Computed values

| formula | space group | system | method | remark | result |
|---|---|---|---|---|---|
| wurtzite Al0.67Sc0.33N with Zn on 4.17% of the cation sites and Si on 4.17% of the cation sites | - | stress-free, one quasi-random Al28Sc16Si2Zn2N48 cell | DFT (PBEsol) | - | vL along c at constant D 8.30 km/s |
| clean Mo(110) | - | N atom (bonded to 2 H and C, and to Mo of the surface) of intact adsorbed BuNH2, adsorbate coverage of 0.89 per nm² | PBEsol ΔSCF on r2SCAN+rVV10 geometries | not checked against measurements | core-level N 1s binding-energy shift (relative to N bonded to 2 H and C in gaseous BuNH2, after adding the adsorbate-free surface's work function) -0.09 eV |
| Zn(C2H5)F adsorbed on the W(110) surface | - | - | RPBE//rev-vdW-DF2 | the same calculation in rev-vdW-DF2 missed its lab check on binding energies; an adsorbate has partly split | harmonic free energy of adsorption at 10 Pa and 200 °C -0.17 eV; harmonic free energy of adsorption at 10 Pa and 300 °C 0.06 eV; harmonic free energy of adsorption at 10 Pa and 400 °C 0.30 eV |
| interstitial O at the Σ5 (310)[001] symmetric tilt grain boundary in CsCl-type RuAl | - | 1.18 solute atoms per nm² | RPBE | not checked against measurements | E_seg (best site, relative to the matching site in bulk RuAl, negative if bound) -1.73 eV |
| two-atom system of uncharged As and Ir in free space | - | for the lowest state found, signed by the polarity of the iridium end | scalar-relativistic r2SCAN | - | dipole moment μ at an interatomic distance of 1.4 Å -0.93 D; dipole moment μ at an interatomic distance of 1.5 Å -0.67 D; dipole moment μ at an interatomic distance of 1.6 Å -0.52 D; dipole moment μ at an interatomic distance of 1.8 Å -0.40 D; dipole moment μ at an interatomic distance of 2 Å -0.34 D |
| polar orthorhombic (Pca21) ZrO2 with Mg on 3.12% of the cation sites and compensating vacancies on 1.56% of the O sites | - | (111) film at -1% biaxial strain, one quasi-random Zr31MgO63 cell | r2SCAN+rVV10 | - | mean Z* of Mg 2.27 e; mean Z* of Zr 5.34 e; mean Z* of O -2.66 e |
| bixbyite In2O3 | Ia-3 | interstitial F next to interstitial H, charge +1, spin 1/2, about C1 symmetry, nucleus: In with 5 O at 2.10 to 2.21 Å and 1 F at 2.14 Å, 4.38 Å from the atom with the most spin | DD-PBE0 on HSE06 geometries | the defect's images may have set the spin's place | ¹¹⁵In nuclear quadrupole coupling constant 237 MHz; local spin population from Voronoi analysis 0.001 electrons |
| AlN(0001), with NH2 on three in four of the top Al atoms and NH3 on the rest, carrying the product of N-H* + Ru(EtCp)2 → N-Ru(EtCp)* + EtCpH | - | H2 adsorbed, 1.00 nm² supercell | transition-state theory on optB88-vdW//r2SCAN+rVV10 | not checked against measurements; the polar slab has an unscreened field; the precursor's own reaction is doubtful; the reference surface relaxed to a lower form | molecular desorption activation energy from the local Arrhenius slope at 250 °C 0.01 eV; decadic logarithm of the molecular desorption rate constant in s⁻¹ at 150 °C 12.2; decadic logarithm of the molecular desorption rate constant in s⁻¹ at 250 °C 12.2; decadic logarithm of the molecular desorption rate constant in s⁻¹ at 350 °C 12.2; decadic logarithm of the molecular desorption rate constant in s⁻¹ at 450 °C 12.2 |
| amorphous In-Ga-Zn oxide (In:Ga:Zn = 1:1:2) | - | O atom (neighbours Ga at 1.78 Å (which has 3 O), Zn at 1.90 Å (4 O), In at 2.10 Å (5 O); 2.86 Å from the defect) at an O vacancy (charge +1; the missing O was bonded to 1 In and 2 Ga; nearest metals Ga at 1.8 Å, Ga at 1.8 Å, In at 2.3 Å, Zn at 3.1 Å and Ga at 3.4 Å) | r2SCAN meta-GGA | not checked against measurements; a learned potential made the glass; this form is never the stable one in HSE06 | A_iso(¹⁷O) -24.9 MHz; ¹⁷O hyperfine tensor eigenvalue closest to zero -15.4 MHz; intermediate-magnitude ¹⁷O A-tensor principal component -15.7 MHz; ¹⁷O HFC tensor principal value of greatest magnitude -43.7 MHz |
| perovskite-type CaTiO3 | - | (001) film coherently strained to LaNiO3, space group P21/m, pseudocubic axes with a ≤ b | DFT (PBEsol) | not checked against measurements; its symmetry isn't settled | length of lattice vector a 3.796 Å; unit cell parameter b 3.796 Å; unit cell parameter c 3.813 Å; volume per formula unit 54.92 Å^3; average M–X–M angle between connected octahedra 153.7 degrees; largest deviation of α, β or γ from 90° 1.1 degrees |
| low-density a-InGaZnO4 (ρ = 5.24 g/cm³) | - | Zn atom (bonded to 4 O; 3.83 Å from the defect) at interstitial H (charge -1; as a hydroxyl; nearest metals Zn at 2.4 Å, Zn at 2.5 Å, Zn at 2.6 Å, In at 3.1 Å and Ga at 3.3 Å) | r2SCAN meta-GGA | such values missed their lab check; a learned potential made the glass; metals trap two of the electrons, and in HSE06 such forms are almost never as stable as charge +1; includes a lasting rearrangement of the glass; the sign means little, as η is near 1 | ⁶⁷Zn C_Q 29.4 MHz; EFG asymmetry parameter η 0.95 |
| ionizing electron–BF(OH) collision producing BF + OH⁺ + 2e in the gas phase | - | - | CCSD(T)//ωB97X-D3(BJ) | not checked against measurements | 0 K thermochemical threshold energy 16.83 eV |
| atomic Cl adsorbed on Pt(111), with a quarter layer of O in fcc hollows (2×2) | - | 0.94 adsorbates per nm² | r2SCAN+rVV10 | the program warned about an electronic state | surface deformation energy 0.04 eV; interaction energy of adsorbate and substrate frozen in their adsorbed geometries -2.71 eV; ΔEc,nl on adsorption (nonlocal dispersion term) -0.20 eV; zero-point energy change upon adsorption (ΔZPE) 0.03 eV; highest harmonic ν̃ of the adsorbate 329 cm^-1 |
| amorphous Ga2O3 | - | Ga atom (bonded to 5 O at 1.85 to 2.03 Å), non-defective cell, melt-quench realization 3 | HSE06 on r2SCAN geometries | such values missed their lab check; a learned potential made the glass | ⁷¹Ga quadrupole coupling C_Q (eQV_zz/h) -20.4 MHz |
| Si(100)-(2×1), with one Cl on each dimer atom | - | etch step Cl2(g) → Cl (near the surface, with no covalent bond to it) + Cl (on a further Si), with none of the surface's bonds parted (the first reaction of Cl2 near the Si-Ge back bond of (*Ge)SiCl3; once the site has reacted with 2 Cl2; Ge in place of three of the site's Si neighbours), 1.18 nm² cell | r2SCAN+rVV10 | not checked against measurements; includes the strain of a crowded layer | initial-state adsorption energy E_ads (negative values indicate binding) -0.20 eV |
| quartz (silica) | P3221 | As_Si-H_i, charge +1, spin 1/2, about C1 symmetry, nucleus: O with 1 Si at 1.66 Å and 1 As at 1.73 Å, 1.73 Å from the atom with the most spin | HSE06 hybrid DFT | this charge is never the stable one | isotropic hyperfine interaction with the oxygen-17 nucleus -57.6 MHz; ¹⁷O axial hyperfine parameter b with A∥ = a + 2b -38.0 MHz; eQV_zz/h at the ¹⁷O nucleus -7.43 MHz; EFG asymmetry parameter η 0.52; local spin population from Voronoi analysis 0.205 electrons; local s-channel spin population (PAW-sphere projection) 0.008 electrons |